Simulation summary

O3 on bare WC(0001) (W termination), coverage 1.14 per nm², reacted: split into 3 × O (on W), 2 O-O bonds opened by rev-vdW-DF2 => min. d(O–W), adsorbate O to surface W 2.05 angstrom